| compound | symmetry | system | method | remark | result |
|---|---|---|---|---|---|
| diamond cubic silicon | - | pair made of Sn on a lattice site and Te on a lattice site, charge +2, atom: Sn with 3 Si at 2.52 Å and 1 Te at 2.83 Å, part of the defect | r2SCAN ΔSCF | such values missed their lab check, which had only other elements; one k-point can split like atoms by about 0.3 eV | Sn 3d XPS chemical shift vs. Sn on the Si site (q = 0) 1.19 eV; initial-state term of ΔEB(Sn 3d) (reference: Sn on the Si site, defect charge 0) 1.18 eV; final-state component of the Sn 3d CLS (vs. Sn_Si with q = 0) 0.01 eV |
| gas-phase reaction TiCp(OiPr)3 → TiCp(OH)(OiPr)2 + propene | - | - | r2SCAN-D4//PBE0-D3(BJ) | not checked against measurements | single-step barrier height in enthalpy at 298 K 224.5 kJ/mol |
| HCOOH* → HCOO* + H* on ethylbenzene-precovered Ru(0001) (1.3 molecules/nm²) | - | 1.59 nm² cell, PhEt: ethylbenzene | harmonic transition-state theory on RPBE//rev-vdW-DF2 | any barrier to entering the layer is left out | log10 of the reactive uptake coefficient at 300 °C, excluding site blocking by the layer -5.1 |
| single Al interstitial in amorphous SiOₓ, x = 1.75 | - | net charge +2, Fermi energy at midgap, cell average over ground-state sites | DD-PBE0 on r2SCAN geometries | not checked against measurements; the glass is a bond-switching model | solution energy relative to a free Al atom 0.46 eV |
| H interstitial in an amorphous HfO2 stack sandwiched between TiN(111) electrodes, with 5.2 more O atoms per nm² | - | d = 0.9 Å from the electrode's outermost plane, interface 1, 8.6×10¹³ cm^-2 | PBEsol | one site in one model; includes a wider rearrangement of the stack; the oxide holds a little charge at the Fermi level; only its sign was checked against measurements | ΔΦe, positive for increasing effective work function 0.18 eV |
| Tm-doped monoclinic ZrO2 (P21/c) with Tm on 18.8% of cation sites and charge-compensating vacancies on 4.69% of O sites | - | 0 GPa, Zr26Tm6O61 quasirandom supercell, single configuration | HSE06 | not checked against measurements; the monoclinic phase is strongly distorted | shortest lattice parameter of the pseudocubic cell 5.202 Å; length of the middle pseudocubic axis 5.206 Å; longest pseudocubic axis 5.337 Å |
| a single Cu adatom on Mo(110) with Zr in a quarter of its top layer | - | - | transition-state theory on r2SCAN+rVV10 | not checked against measurements; the added element's arrangement is assumed | Γ_hop per path in the easiest direction at 25 °C 9.1 s⁻¹; Γ_hop per path in the easiest direction at 100 °C 1900 s⁻¹; Γ_hop per path in the easiest direction at 250 °C 820000 s⁻¹; Γ_hop per path in the easiest direction at 400 °C 2.4e+07 s⁻¹ |
| vacant O site with 2 N occupying 2 adjacent O sites, near the amorphous HfO2/amorphous InGa3Zn2O8 interface | - | a-HfO2 side of interface 1, d = 0.2 Å | HSE06 | one site in one model; includes a wider rearrangement of the stack; the defect moves or rebonds away from this site; a nearby site is lower; a lower state of another sort isn't counted; this method missed its lab check | trap energy ET − EV for the +4/+3 transition, with respect to the a-InGa3Zn2O8 valence band 1.16 eV |
| gas-phase ion-pair formation e⁻ + YCl2(OMe) → YCl(OMe)⁺ + Cl⁻ + e⁻ | - | - | B2GP-PLYP-D3(BJ)//ωB97X-D3(BJ) | not checked against measurements | thermochemical onset at 0 K 7.73 eV |
| AlN(10-10) with each surface Al terminated by one F and each surface N by one H | - | etch step *Al + *NH + HCl(g) + H2O(g) → *Al-Cl + *NH-H + H2O(g) (HCl splitting its H-Cl bond over Al and NH, with H2O as the proton's relay), computational cell spanning 0.93 nm² in the surface plane | r2SCAN+rVV10 | - | Al-Cl distance at the transition state (a bond that the reaction forms) 2.29 Å; O-H distance at the transition state (a bond that the reaction forms) 0.97 Å; N-H distance at the transition state (a bond that the reaction forms) 1.05 Å; scissile Cl–H bond length in the transition structure 2.57 Å; scissile O–H bond length in the transition structure 1.79 Å |
| shorted MIM capacitor with a wurtzite AlN(0001) dielectric and Cu(001) electrodes | - | thickness 8 cation planes, fcc-Cu strained in plane to the ferroelectric, atomically sharp interfaces, monodomain, plane index increasing along P | r2SCAN+rVV10 | not checked against measurements; the electrode is strained by up to 6.4% | mean QTAIM charge of the cations in cation plane 1 2.41 e; mean QTAIM charge of the cations in cation plane 2 2.41 e; mean QTAIM charge of the cations in cation plane 3 2.41 e; mean QTAIM charge of the cations in cation plane 4 2.41 e; mean QTAIM charge of the cations in cation plane 5 2.41 e; mean QTAIM charge of the cations in cation plane 6 2.41 e |
| a-TiO2 (4.1 OH/nm²) | - | bis(cyclopentadienyl)dihydridomolybdenum adsorbed, cell footprint 1.46 nm² | HSE06-D3(BJ)//r2SCAN+rVV10 | not checked against measurements; one patch of a glass that a learned potential made | non-dissociative adsorption energy (negative if bound) -1.59 eV |
| Si2CN4 (silicon carbodiimide nitride) | No. 41 | Ga replacing Si | HSE06 | the host's gap may be too narrow; not checked against measurements | acceptor ionization energy (0/1−) 0.62 eV; transition level ε(0/1−) measured down from the CBM 5.19 eV |
| bare (001) face of TiSi2 in the C54 structure (Strukturbericht notation) | - | MoO2Cl2 adsorbed on a full inhibitor layer of acetylacetone (enol) (bound by Hacac → C5H7O2* + H*; 2.6 per nm²), cell footprint 1.57 nm² | rev-vdW-DF2//r2SCAN+rVV10 | not checked against measurements; the adsorbed precursor is ionized, so this holds only at about one per cell; the slab has a lower form | non-dissociative adsorption energy (negative if bound) -0.77 eV |
| gas-phase reaction e + RhCl(CO)3 → CO⁺ + RhCl(CO)2 + 2e | - | - | r2SCAN-D4//ωB97X-D3(BJ) | not checked against measurements | thermochemical onset at 0 K 15.25 eV |
| amorphous In2O3 | - | In atom (bonded to 6 O; 3.64 Å from the defect) at interstitial H (charge -1; as H on metal; nearest metals In at 1.9 Å, In at 2.0 Å, In at 2.9 Å, In at 3.0 Å and In at 3.2 Å) | LAK on r2SCAN geometries | such values missed their lab check, which had only other elements; a learned potential made the glass; usually not the lowest form at this charge; the sign means little, as η is near 1 | ¹¹⁵In quadrupolar coupling constant C_Q 194 MHz |
| gas-phase reaction Mo(cyclo[CH2CHCHCHCHCHCH])(CO)2 + C6H5OH → MoH(cyclo[CH2CHCHCHCHCHCH])(OC6H5)(CO)2 | - | second reactant: a molecular model of a phenolic hydroxyl; surface modeled: an oxidised carbon mask, or a resist | PBE0-D3(BJ)//ωB97X-D3(BJ) | not checked against measurements; a species has a lower, rearranged form | enthalpy of reaction at 298 K -50.5 kJ/mol |
| gaseous [InH2(SH)]2 | - | - | PBE0-D3(BJ) | - | In-H bond distance, center to ligand 1.710 Å; In-S bond distance, center to ligand 2.602 Å; intrinsic atomic orbital partial charge on the central indium 0.52 e; QTAIM atomic charge q(In) at the central atom 1.17 e; r(M···M) between the two central atoms 3.588 Å |
| gaseous ScCl2(NCO) | - | name: dichloro(isocyanato)scandium | ωB97M-V//ωB97X-D3(BJ) | - | contribution of nitrogen 2p atomic orbitals to the molecular orbital that loses an electron on vertical ionization 53 %; contribution of oxygen 2p atomic orbitals to the molecular orbital that loses an electron on vertical ionization 30 %; contribution of chlorine 3p atomic orbitals to the molecular orbital that loses an electron on vertical ionization 13 %; root-mean-square (RMS) radius of the orbital from which the electron is removed in vertical ionization 2.0 Å |
| bare Ir(111) | - | O atom (bonded to C, and to Ir of the surface) of intact adsorbed acetic acid, coverage 0.98 per nm² | r2SCAN+rVV10 | - | bond length d(O-C) 1.24 Å; O(adsorbate)-Ir(surface) bond distance 2.14 Å; Δz above the uppermost heavy atom of the adsorbate-free surface 2.2 Å |
| gas-phase dissociative ionization e⁻ + ReMe3 → ReMe2 + CH3⁺ + 2 e⁻ | - | - | ωB97M-V//ωB97X-D3(BJ) | not checked against measurements | thermochemical onset at 0 K 12.27 eV |
| gaseous Si(O)HBr | - | name: bromohydridooxosilicon | ωB97M-V without VV10//ωB97X-D3(BJ) | not checked against measurements | static isotropic electronic polarizability α_iso 7.32 Å³ |
| aqueous conversion of [Pb(NO3)(H2O)4]⁺ (roughly square pyramidal, singlet, ligand bound by 1 O) to [Pb(NO3)(H2O)4]⁺ (pentagonal pyramidal, singlet, ligand bound by 2 O) | - | ligand, in any protonation state: nitrate | ωB97M-V/SMD//B3LYP-D4 with no outer waters | not checked against measurements | standard Gibbs energy change at 25 °C -9.8 kJ/mol |
| HfO2 (amorphous) | - | reaction Hf-O + H2 → Hf-H + H-O of one molecule with one Hf-O bond, one site chosen for a low-lying TS, d(Hf–O) = 1.92 Å, ∠Hf–O–Hf = 113°, 7 O on the attacked Hf, 2 Hf on the leaving O | PBE0-D3(BJ) on r2SCAN+rVV10 geometries | a learned potential made the glass; the attacked bond doesn't fully break | calculated Eg (supercell, Γ, product state) 6.22 eV |